DFT results

N-covered Si(100) at 13.5 N atoms/nm², starting from the clean p(2×2) buckled-dimer surface, periodic surface cell, 1.18 nm² in area by r²SCAN+rVV10 (remark: a rebuilt layer, which a real surface needn't reach; from a provisional projection) → initial mean ICOHP of intact Si–Si backbonds, surface Si later bonded to 1 added N -5.42 eV, avg. ICOHP (Si–Si back bonds, intact), after modification, surface Si bound to 1 added N -3.59 eV